AlSn4 intermetallic in Ccce, No. 68, (001) face, 13.2 Å thick; DFT-HSE06 (remark: doubtful: it includes the strain energy of another functional's geometry); surface energy 0.4 J/m2
RhSn2 intermetallic in I4/mcm, No. 140, (101) face, 8.5 Å thick; rev-vdW-DF2 (remark: doubtful: it includes the strain energy of another functional's geometry); surface energy 1.0 J/m2
Al2BAs3 in I-4m2, No. 119, (100) face, 7.5 Å thick; MACE-MPA-0 (machine-learned potential); surface energy 0.5 J/m2
SrAgTeF in P4/nmm, (100) surface, 10.7 Å film; OFR2 (remark: doubtful: it includes the strain energy of another functional's geometry); surface energy 0.6 J/m2
Fe4CoAl intermetallic in P4/mmm, No. 123, (110) face, 7.9 Å thick; DFT-PBEsol; surface energy 2.5 J/m2
SrPdNiAl5 intermetallic in Imm2, No. 44, (010) face, 10.8 Å thick; DFT-PBEsol; surface energy 1.4 J/m2
scandium indium gallium nitride ScIn3GaN5 in R3m, No. 160, (11-20) face, 3.4 Å thick; DFT-PBEsol; surface energy 1.2 J/m2
Mg3Y4Bi intermetallic in R-3m, No. 166, (11-20) face, 10.6 Å thick; PET-MAD-S 1.6 (machine-learned potential); surface energy 0.9 J/m2
wolframite-type NiMoO4 in P2/c, (001) surface, 7.3 Å film; DFT-PBEsol (remark: not the ground state); surface energy 1.2 J/m2
Mg3Zn2 in Immm, (100) surface, 4.4 Å film; DFT (LDA); surface energy 0.9 J/m2
KAsF6 in R-3m, No. 166, (11-20) face, 7.5 Å thick; PET-MAD-S 1.6 (machine-learned potential); surface energy 0.1 J/m2
HfIrGe in Pnma, (100) surface, 12.9 Å film; PET-OMAD-S (machine-learned potential); surface energy 2.0 J/m2
lanthanum selenide LaSe2 in P21/c, No. 14, (001) face, 8.4 Å thick; DFT-PBEsol; surface energy 0.8 J/m2
TiCu3Al2 in P63/mmc, (10-10) surface, 7.1 Å film; DFT-PBEsol; surface energy 2.0 J/m2
LiVTiSe4 in Cm, (010) surface, 5.2 Å film; DFT-r2SCAN (remark: doubtful: it includes the strain energy of another functional's geometry); surface energy 0.6 J/m2
MoFe2Al intermetallic in Fm-3m, No. 225, (110) face, 8.2 Å thick; PET-OMat-S (machine-learned potential) (remark: not the ground state); surface energy 2.2 J/m2
Nb8Ir in I4/mmm, (100) surface, 14.5 Å film; MACE-MPA-0 (machine-learned potential); surface energy 2.4 J/m2
orthorhombic perovskite BaHfS3, (001) face, 13.8 Å thick; DFT-r2SCAN (remark: doubtful: it includes the strain energy of another functional's geometry); surface energy 0.7 J/m2
hafnium iridium silicide Hf2IrSi2 in Immm, No. 71, (100) face, 7.5 Å thick; DFT-PBEsol; surface energy 2.7 J/m2
Hf5C4N in C2/m, No. 12, (100) face, 4.7 Å thick; DFT-PBEsol; surface energy 4.4 J/m2
Hf3RhCo2 in Cmmm, (100) surface, 9.0 Å film; SevenNet-l3i5 (machine-learned potential); surface energy 1.2 J/m2
strontium calcium silicide SrCaSi4 in P-3m1, No. 164, (11-20) face, 7.8 Å thick; DFT (LDA) (remark: doubtful: it includes the strain energy of another functional's geometry); surface energy 1.0 J/m2
Ta3Mo in Pmma, (100) surface, 4.6 Å film; DFT-HSE06 (remark: doubtful: it includes the strain energy of another functional's geometry); surface energy 2.8 J/m2
hafnium tantalum nitride HfTa2N in P4/nmm, No. 129, (100) face, 9.8 Å thick; DFT-PBEsol; surface energy 2.7 J/m2
In2Ga2S5Se in C2, No. 5, (100) face, 18.6 Å thick; DFT-r2SCAN (remark: doubtful: two programs disagree under PBEsol); surface energy 0.0 J/m2
potassium zirconium fluoride KZrF5 in Immm, No. 71, (001) face, 9.1 Å thick; DFT-r2SCAN; surface energy 0.2 J/m2
YScCu intermetallic in P4/nmm, No. 129, (101) face, 11.1 Å thick; DFT (LDA) (remark: doubtful: it includes the strain energy of another functional's geometry); surface energy 1.4 J/m2
titanium aluminum antimonide Ti5AlSb2 in I4/mcm, No. 140, (101) face, 4.6 Å thick; DFT-r2SCAN; surface energy 1.6 J/m2
SrCuGa2Al in I-4m2, (100) surface, 6.3 Å film; r2SCAN+SOC; surface energy 1.0 J/m2
Mg2Sn5 intermetallic in P4/mbm, No. 127, (100) face, 5.2 Å thick; DFT-HSE06 (remark: doubtful: it includes the strain energy of another functional's geometry); surface energy 0.5 J/m2
CrB-type ScGa, (100) face, 15.8 Å thick; HISS (remark: doubtful: it includes the strain energy of another functional's geometry); surface energy 1.7 J/m2
magnesium ruthenium cobalt germanide MgRuCoGe in F-43m, No. 216, (110) face, 6.3 Å thick; DFT-HSE06 (remark: doubtful: it includes the strain energy of another functional's geometry); surface energy 1.0 J/m2